| formula | space group | case | theory | remark | result |
|---|---|---|---|---|---|
| CHfSiO6 | No. 1 | (100) biaxial strain, ε = +2% | DFT (PBEsol) | - | longest distance from C to its first shell of neighbours 1.536 Å; strain normal to the (100) plane -1.371 % |
| HfZr2WC4 | Cm | +0.5% uniaxial strain along [001] | DFT (PBEsol) | - | longest distance from C to its first shell of neighbours 2.347 Å; mean transverse strain -0.113 % |
| SrC2N2S2 | No. 15 | uniaxial strain ∥ [010]: -2.4% | DFT (PBEsol) | - | longest distance from C to its first shell of neighbours 1.188 Å; mean transverse strain 1.049 % |
| GeC5Si2 | Cm | +1% uniaxial strain along [100] | DFT (r2SCAN) | - | longest distance from C to its first shell of neighbours 2.015 Å; mean transverse strain -0.102 % |
| VCrB7C | Pm | +2.25% biaxial strain in the (001) plane | DFT (PBEsol) | - | longest distance from C to its first shell of neighbours 1.823 Å; strain normal to the (001) plane -0.447 % |
| Ta3Nb3C2N4 | No. 8 | (001) biaxial strain, ε = -1% | DFT (PBEsol) | - | longest distance from C to its first shell of neighbours 2.211 Å; strain normal to the (001) plane 0.760 % |
| BC2P | P2221 | -3.6% uniaxial strain along [100] | DFT (PBE) | - | longest distance from C to its first shell of neighbours 1.832 Å; mean transverse strain 0.705 % |
| Si3C2Ge | No. 8 | (001) biaxial strain, ε = -2.4% | DFT (PBEsol) | doubtful | longest distance from C to its first shell of neighbours 2.186 Å; strain normal to the (001) plane 2.579 % |
| Nb3CN2 | No. 12 | uniaxial strain ∥ [001]: +3.6% | DFT (r2SCAN) | - | longest distance from C to its first shell of neighbours 2.211 Å; mean transverse strain -1.065 % |
| Mo2C | No. 60 | pressure: 2.5 GPa | DFT-LDA | - | longest distance from C to its first shell of neighbours 2.095 Å; change in volume -0.746 % |
| CaCO3 | No. 62 | - | DFT (r2SCAN) | - | longest distance from C to its first shell of neighbours 1.295 Å |
| Pb4C3Ge | No. 38 | (010) biaxial strain, ε = -3% | DFT (r2SCAN) | - | longest distance from C to its first shell of neighbours 2.478 Å; strain normal to the (010) plane 2.556 % |
| Si2CSn | No. 25 | pressure: 3 GPa | DFT (PBE) | - | longest distance from C to its first shell of neighbours 1.901 Å; change in volume -2.894 % |
| Ni2TeCS2 | No. 4 | (001) biaxial strain, ε = +0.5% | DFT (PBE) | - | longest distance from C to its first shell of neighbours 2.094 Å; strain normal to the (001) plane -0.449 % |
| SiC | Imm2 | -4.5% biaxial strain in the (001) plane | DFT (PBE) | - | longest distance from C to its first shell of neighbours 1.580 Å; strain normal to the (001) plane 2.759 % |
| HfZr4C2N3 | No. 8 | (001) biaxial strain, ε = -2.4% | DFT (PBE) | - | longest distance from C to its first shell of neighbours 2.334 Å; strain normal to the (001) plane 1.335 % |